Computed values

Within rSCAN, CuAgIn4Sb2Se4 (C222) (remark: doubtful: it includes the strain energy of another functional's geometry) is found to have an E_mix (ref. CuIn2SbSe2 and AgIn2SbSe2, both I-4m2) of -3.022 meV per atom.